Simulation summary

Task: estimate the r²SCAN on HSE06 geometries result for a nearest-neighbor O<sub>C</sub>–Va<sub>C</sub> pair in diamond (C) (charge +1, spin 1/2, about Cs symmetry, nucleus: C with 4 C at 1.54 to 1.56 Å, 4.4 Å from the atom with the most spin) (remark: may be spin-contaminated).
Answer: spin density integrated over the atom's Voronoi cell -0.029 electrons